1. Ca2PdSe [R-3m]: MACE-MPA-0 (machine-learned potential) cell volume per atom 26.5 Å³/atom
2. Be2CdHgSe4 [I-4]: PBEsol directionally averaged long-wavelength refractive index 2.824
3. VGeBi [I4mm]: r²SCAN ΔHf 0.25 eV/atom
4. Cd2GeS4 [I-42m]: TM (remark: doubtful: it includes the strain energy of another functional's geometry) ΔHf -0.53 eV/atom
5. Ti4BN3 [Pm-3m], on the lattice of Hf4BN3: HSE06 electronic DOS in a window of about ±0.2 eV centered on the Fermi energy 0.359 states/eV per atom
6. Ba2Zn4AlGaSn2 [Amm2]: HSE06 (remark: doubtful) electronic DOS in a window of about ±0.2 eV centered on the Fermi energy 0.316 states/eV per atom
7. Cs2SrCaCl6 [Fm-3m]: r²SCAN (remark: doubtful) hole effective mass (harmonic mean over directions) 1.973 m0
8. ZnMg [R-3m]: r²SCAN out-of-plane (c-axis) ρλ product 9.154 10⁻¹⁶ Ω m²
9. Si5GeP8 [R-3m]: HSE06 theoretical VBM–CBM gap 0.00 eV
10. SrAgO2 [C2/m]: SOGGA11-X theoretical VBM–CBM gap 3.31 eV
11. LiVOsGe [F-43m]: PET-MAD-S 1.6 (machine-learned potential) lowest zone-center optical phonon frequency (negative if imaginary) 194.7 cm⁻¹
12. InGaNAs [Pmn21]: PBEsol lowest zone-center optical phonon frequency (negative if imaginary) 54.11 cm⁻¹